Computed values

rev-vdW-DF2 gives SeS₃ (Cmc2₁) (remark: doubtful: the cell and its end members may not have kept one structure) a mixing enthalpy (reference states: Se and S, both in space group Pbam) of 19.85 meV/atom.
PBE+D3(BJ) gives Se₃S₅ (Cm) (remark: doubtful: the cell and its end members may not have kept one structure) a mixing enthalpy (reference states: Se and S, both in space group Pbam) of 25.05 meV/atom.